Formula	System	Functional	Remark	Areal density of Ti(film)–O(electrode) contacts [per nm²]	Shortest Ti(film)–O(electrode) distance [Å]	Mean contact distance between the film's titanium and the electrode's oxygen atoms [Å]	Areal density of O(film)–Sr(electrode) contacts [per nm²]	Shortest O(film)–Sr(electrode) distance [Å]	Mean contact distance between the film's oxygen and the electrode's strontium atoms [Å]
shorted PbTiO3 FeCAP (P4mm phase, (001) orientation) with SrO-terminated SrRuO3(001) on both sides	17 cation planes thick, ending in TiO2, cubic perovskite SrRuO3 strained to fit the film, abrupt single-domain model, with Sn in place of all the outermost cations at its top interface, polarized toward the top interface, at the interface that the polarization points away from	r²SCAN+rVV10	not checked against measurements	6.6	2.07	2.07	26.6	2.64	2.64
shorted BaTiO3 FeCAP (P4mm phase, (001) orientation) with SrO-terminated SrRuO3(001) on both sides	17 cation planes thick, ending in TiO2, at -3% biaxial strain, cubic perovskite SrRuO3 strained to fit the film, abrupt single-domain model, at the interface that the polarization points away from	r²SCAN+rVV10	not checked against measurements	6.8	2.13	2.13	27.0	2.63	2.63